{"formula": "cubic MoZn6", "sg": "Fm-3m", "xc": "vdW-DF-cx", "DOS within ~0.2 eV of EF [states/eV per atom]": 0.720}
{"formula": "orthorhombic TiPt5", "sg": "Cmmm", "xc": "PBEsol+SOC", "DOS within ~0.2 eV of EF [states/eV per atom]": 0.789}
{"formula": "tetragonal Ti3Zn2In", "sg": "P4/mmm", "xc": "vdW-DF3-opt2", "DOS within ~0.2 eV of EF [states/eV per atom]": 1.062}
{"formula": "trigonal ZrNb2Te6", "sg": "P-31m", "case": "at the lattice parameters of ZrTi2Te6", "xc": "HSE06 hybrid DFT", "DOS within ~0.2 eV of EF [states/eV per atom]": 0.584}
{"formula": "hexagonal Pd3Zn", "sg": "P-6m2", "case": "at the lattice parameters of Cu3Zn", "xc": "r2SCAN meta-GGA", "DOS within ~0.2 eV of EF [states/eV per atom]": 0.654, "⟨vF⟩ [10⁵ m/s]": 5.164, "intraband plasma frequency ωp (isotropic average) [eV]": 7.526, "basal-plane Drude plasma energy ħω_p [eV]": 7.994, "c-axis unscreened plasma energy [eV]": 6.489, "(ρλ)_avg over directions [10⁻¹⁶ Ω m²]": 6.830}
{"formula": "hexagonal ScRuP", "sg": "P-62m", "xc": "DFT (PBEsol)", "DOS within ~0.2 eV of EF [states/eV per atom]": 0.320}
{"formula": "MnCo4InGa2", "sg": "Pmmm", "xc": "AM05", "DOS within ~0.2 eV of EF [states/eV per atom]": 0.640, "spin polarisation near the Fermi level [%]": 41.72, "largest local spin magnetic moment μ_spin [Bohr magnetons]": 2.817}
{"formula": "tetragonal TaSiP", "sg": "P4/nmm", "xc": "DFT (PBEsol)", "DOS within ~0.2 eV of EF [states/eV per atom]": 0.229, "G_VRH [GPa]": 112.0, "Hill Young's modulus EH [GPa]": 280.8, "second-order elastic constant C11 [GPa]": 330.6, "second-order elastic constant C12 [GPa]": 119.2, "second-order elastic constant C13 [GPa]": 96.27}
{"formula": "tetragonal ScZrP2", "sg": "I4_1/amd", "xc": "r2SCAN meta-GGA", "DOS within ~0.2 eV of EF [states/eV per atom]": 0.337}
{"formula": "rhombohedral Sc4Te3", "sg": "R-3m", "xc": "HSE06 hybrid DFT", "DOS within ~0.2 eV of EF [states/eV per atom]": 0.497}
{"formula": "PtGeSTe", "sg": "C2/m", "xc": "optB86b-vdW", "DOS within ~0.2 eV of EF [states/eV per atom]": 0.500}
{"formula": "tetragonal V6WPt", "sg": "I4/mmm", "xc": "r²SCAN-L", "DOS within ~0.2 eV of EF [states/eV per atom]": 0.718}